Calculated properties

When Sn₂NiRuNb₂ (I4̄2d) is calculated with DFT-r2SCAN, the hole mass (harmonic mean over directions) is 0.453 m_e.
When RbHS (I4mm) is calculated with SCAN, the volume is 28.5 Å³/atom.
When InEr₃N (Pm3̄m) is calculated with DFT-r2SCAN, the energy of formation is -1.40 eV/atom.
When Sc₄PAsSb₂ (P2/m) is calculated with WC, the density of states within about 0.4 eV of the Fermi level is 0.246 states/eV per atom.
When Cs2SrPbBi2 (P-4m2) is calculated with SevenNet-l3i5 (machine-learned potential) (remark: doubtful: it relaxed to a cell whose proportions differ from the given one's by over 8%; without LO-TO splitting), the top optical phonon is 92 cm-1.
We ran DFT-PBEsol on Mo₄HfTa (P3̄m1) and found that its volume is 16.4 Å³/atom.
We ran PET-OMat-S (machine-learned potential) on Li4CuBr5 (R3m) and found that its elastic constant C44 is 6.49 GPa, its Poisson's ratio (Hill average) is 0.343, its longitudinal speed of sound in a polycrystal is 3.201 km/s, its transverse speed of sound in a polycrystal is 1.564 km/s and its elastic Debye temperature is 179.2 K.
When η-Ti3N2 (R-3m) (at 10 GPa) is calculated with DFT-r2SCAN, the lowest optical phonon at the zone centre (negative if imaginary) is 162.9 cm⁻¹.
When MgLuAlO4 (Imma) is calculated with DFT-HSE06, the theoretical band gap is 5.02 eV.
We ran DFT-PBEsol on Al₂InNAs₂ (P3m1) and found that its energy of formation is -0.31 eV/atom.
In the lab, unstrained ZnS (8H, P63mc) shows a band gap of 3.83 eV. We ran DD-RSH-CAM on 8H-ZnS (+1.6% equibiaxial strain in (112̄0), other strain components zero) and found that its theoretical smallest direct gap is 3.854 eV.
We ran DFT-PBEsol on CuPd₂Fe (P4/mmm) and found that its lowest optical phonon at the zone centre (negative if imaginary) is 110.3 cm⁻¹.
When Ni₅Sc (F4̄3m) is calculated with DFT-r2SCAN (remark: without LO-TO splitting), the top optical phonon is 403 cm-1.
We ran PBEsol+D3(BJ) on InAl₃AsBi₃ (R3m) (remark: doubtful: it includes the strain energy of another functional's geometry) and found that its energy of formation is 0.12 eV/atom.
When ordered Sn₀.₅Ge₀.₂₅Si₀.₂₅ (P3m1) is calculated with DFT-HSE06, the energy of formation is 0.14 eV/atom.
When BiKSSe (R3m) is calculated with DFT-PBEsol, the bulk modulus is 39 GPa.